Simulation summary

Ba2CuZnCr2F14 (space group C2/c)
functional: HSE06 hybrid DFT
computed band-gap energy: 4.4 eV